{"formula": "tetragonal NiIr₅Ga₄", "sg": "P4/mmm, No. 123", "xc": "r2SCAN", "magnitude of the spin contribution to the nickel magnetic moment in the presence of SOC [Bohr magnetons]": 1.04, "net spin moment with SOC [μB per formula unit]": 1.66}
{"formula": "monoclinic Na₂MnPuS₄", "sg": "P2/m, No. 10", "xc": "r2SCAN", "magnitude of the spin contribution to the manganese magnetic moment in the presence of SOC [Bohr magnetons]": 4.36, "magnitude of the spin contribution to the plutonium magnetic moment in the presence of SOC [Bohr magnetons]": 3.81}
{"formula": "orthorhombic Ba₂NiPaS₅", "sg": "Cmc2₁, No. 36", "xc": "r2SCAN+rVV10", "magnitude of the spin contribution to the nickel magnetic moment in the presence of SOC [Bohr magnetons]": 0.80}
{"formula": "monoclinic Pu₂C₂I", "sg": "C2/c, No. 15", "xc": "r2SCAN", "magnitude of the spin contribution to the plutonium magnetic moment in the presence of SOC [Bohr magnetons]": 4.11}
{"formula": "rhombohedral Na₃Bi₃US₈", "sg": "R3̄m, No. 166", "xc": "r2SCAN+rVV10", "magnitude of the spin contribution to the uranium magnetic moment in the presence of SOC [Bohr magnetons]": 1.76}
{"formula": "monoclinic CuV₂Te₄", "sg": "Pm, No. 6", "xc": "r2SCAN", "magnitude of the spin contribution to the vanadium magnetic moment in the presence of SOC [Bohr magnetons]": 1.95, "magnitude of the spin contribution to the tellurium magnetic moment in the presence of SOC [Bohr magnetons]": 0.11, "net spin moment with SOC [μB per formula unit]": 3.70}
{"formula": "InCrSnF6", "sg": "P3m1", "xc": "r2SCAN+U+rVV10", "magnitude of the spin contribution to the chromium magnetic moment in the presence of SOC [Bohr magnetons]": 2.39, "net spin moment with SOC [μB per formula unit]": 3.00}
{"formula": "monoclinic Na₂CaNpBr₈", "sg": "P2/m, No. 10", "xc": "r2SCAN+rVV10", "magnitude of the spin contribution to the neptunium magnetic moment in the presence of SOC [Bohr magnetons]": 2.82, "net spin moment with SOC [μB per formula unit]": 2.88}
{"formula": "monoclinic Sr₂MgIr₂", "sg": "C2/c, No. 15", "xc": "r2SCAN", "magnitude of the spin contribution to the iridium magnetic moment in the presence of SOC [Bohr magnetons]": 0.15, "net spin moment with SOC [μB per formula unit]": 0.32}
{"formula": "orthorhombic Ac₂PaN₄", "sg": "Pbam, No. 55", "xc": "r2SCAN", "magnitude of the spin contribution to the nitrogen magnetic moment in the presence of SOC [Bohr magnetons]": 0.10, "net spin moment with SOC [μB per formula unit]": 0.51}
{"formula": "monoclinic Sr₂CaTaO₆", "sg": "C2/m, No. 12", "xc": "r2SCAN", "magnitude of the spin contribution to the oxygen magnetic moment in the presence of SOC [Bohr magnetons]": 0.16, "net spin moment with SOC [μB per formula unit]": 1.00}
{"formula": "monoclinic Bi₂CuMnO₆", "sg": "C2/m, No. 12", "xc": "r2SCAN+U", "magnitude of the spin contribution to the copper magnetic moment in the presence of SOC [Bohr magnetons]": 0.65, "magnitude of the spin contribution to the manganese magnetic moment in the presence of SOC [Bohr magnetons]": 2.60}
{"formula": "orthorhombic CsPuRuO₆", "sg": "Imma, No. 74", "xc": "r2SCAN+U", "magnitude of the spin contribution to the plutonium magnetic moment in the presence of SOC [Bohr magnetons]": 1.99, "magnitude of the spin contribution to the ruthenium magnetic moment in the presence of SOC [Bohr magnetons]": 1.17, "net spin moment with SOC [μB per formula unit]": 1.89}
{"formula": "orthorhombic AcPuO₅", "sg": "Immm, No. 71", "xc": "r2SCAN", "magnitude of the spin contribution to the plutonium magnetic moment in the presence of SOC [Bohr magnetons]": 1.00}
{"formula": "hexagonal CeHg₂", "sg": "P6/mmm, No. 191", "xc": "r2SCAN", "magnitude of the spin contribution to the cerium magnetic moment in the presence of SOC [Bohr magnetons]": 1.22, "net spin moment with SOC [μB per formula unit]": 1.43}
{"formula": "CsUNb2O8", "sg": "P-3m1", "xc": "r2SCAN+U", "magnitude of the spin contribution to the uranium magnetic moment in the presence of SOC [Bohr magnetons]": 0.83, "net spin moment with SOC [μB per formula unit]": 0.94}
{"formula": "orthorhombic MnCr₂SbO₈", "sg": "Cmmm, No. 65", "xc": "r2SCAN+U", "magnitude of the spin contribution to the manganese magnetic moment in the presence of SOC [Bohr magnetons]": 2.47, "magnitude of the spin contribution to the chromium magnetic moment in the presence of SOC [Bohr magnetons]": 2.14, "net spin moment with SOC [μB per formula unit]": 2.00}
{"formula": "Tl2PbCuF6", "sg": "P-1", "xc": "r2SCAN", "magnitude of the spin contribution to the copper magnetic moment in the presence of SOC [Bohr magnetons]": 0.75}
{"formula": "triclinic TlCuCoCl₅", "sg": "P1, No. 1", "xc": "r2SCAN+U+rVV10", "magnitude of the spin contribution to the copper magnetic moment in the presence of SOC [Bohr magnetons]": 0.54, "magnitude of the spin contribution to the cobalt magnetic moment in the presence of SOC [Bohr magnetons]": 2.56}
{"formula": "Y2CmN3", "sg": "P-3m1", "xc": "r2SCAN", "Cm spin moment magnitude (with SOC) [Bohr magnetons]": 6.27, "net spin moment with SOC [μB per formula unit]": 6.82}
{"formula": "VRhPt2", "sg": "P4/mmm", "xc": "r2SCAN", "magnitude of the spin contribution to the vanadium magnetic moment in the presence of SOC [Bohr magnetons]": 1.36, "magnitude of the spin contribution to the rhodium magnetic moment in the presence of SOC [Bohr magnetons]": 0.45, "magnitude of the spin contribution to the platinum magnetic moment in the presence of SOC [Bohr magnetons]": 0.17, "net spin moment with SOC [μB per formula unit]": 0.69}
{"formula": "AgZn2PuO6", "sg": "P1", "xc": "r2SCAN+U", "magnitude of the spin contribution to the silver magnetic moment in the presence of SOC [Bohr magnetons]": 0.39, "magnitude of the spin contribution to the plutonium magnetic moment in the presence of SOC [Bohr magnetons]": 1.74, "magnitude of the spin contribution to the oxygen magnetic moment in the presence of SOC [Bohr magnetons]": 0.11}
{"formula": "RbKOsCl6", "sg": "P312", "xc": "r2SCAN+rVV10", "magnitude of the spin contribution to the osmium magnetic moment in the presence of SOC [Bohr magnetons]": 1.10}
{"formula": "tetragonal Sc₂CoPt₉", "sg": "P4/mmm, No. 123", "xc": "r2SCAN", "magnitude of the spin contribution to the cobalt magnetic moment in the presence of SOC [Bohr magnetons]": 2.41}
{"formula": "orthorhombic LiPuSbS₄", "sg": "Imma, No. 74", "xc": "r2SCAN+rVV10", "magnitude of the spin contribution to the plutonium magnetic moment in the presence of SOC [Bohr magnetons]": 3.82}
{"formula": "trigonal RbTlRhCl₆", "sg": "P312, No. 149", "xc": "r2SCAN+rVV10", "magnitude of the spin contribution to the thallium magnetic moment in the presence of SOC [Bohr magnetons]": 0.23}
{"formula": "tetragonal Hf₃Co₂Au", "sg": "P4/mmm, No. 123", "xc": "r2SCAN", "magnitude of the spin contribution to the cobalt magnetic moment in the presence of SOC [Bohr magnetons]": 1.52}
{"formula": "cubic PuRh₂", "sg": "Fd3̄m, No. 227", "xc": "r2SCAN", "magnitude of the spin contribution to the plutonium magnetic moment in the presence of SOC [Bohr magnetons]": 4.62, "magnitude of the spin contribution to the rhodium magnetic moment in the presence of SOC [Bohr magnetons]": 0.22, "net spin moment with SOC [μB per formula unit]": 4.65}
{"formula": "cubic UGa₃", "sg": "Pm3̄m, No. 221", "xc": "r2SCAN", "magnitude of the spin contribution to the uranium magnetic moment in the presence of SOC [Bohr magnetons]": 2.09}
{"formula": "PbFe4As10O22", "sg": "P-1", "xc": "r2SCAN+U+rVV10", "magnitude of the spin contribution to the iron magnetic moment in the presence of SOC [Bohr magnetons]": 3.97}
{"formula": "orthorhombic Cs₂NaPuBr₅", "sg": "Cmc2₁, No. 36", "xc": "r2SCAN+U", "magnitude of the spin contribution to the plutonium magnetic moment in the presence of SOC [Bohr magnetons]": 5.44, "net spin moment with SOC [μB per formula unit]": 5.86}
{"formula": "rhombohedral KIn₂PuCl₆", "sg": "R3, No. 146", "xc": "r2SCAN+rVV10", "magnitude of the spin contribution to the plutonium magnetic moment in the presence of SOC [Bohr magnetons]": 4.53}